Computed values

We ran DFT-HSE06 on the H_i defect in Bi2Pt2O7 pyrochlore and found that its ε(+/0) − E_v is 1.59 eV and its E_c − ε(+/0) is 0.50 eV.